{"compound": "Zr2Pd3Pt4", "space_group": "C2/m", "method": "r2SCAN meta-GGA", "incompressibility [GPa]": 212}